Simulation summary

With MS-PBEl, we obtain for V₅In₄ (I4/mmm) a mean density of states in a window of roughly ±0.2 eV centred on EF of 0.549 states/eV per atom.
With rMS-RPBEl, we obtain for Li₄Zn₃ (I4/mmm) (remark: doubtful: it includes the strain energy of another functional's geometry) a formation energy per atom of -0.1 eV/atom.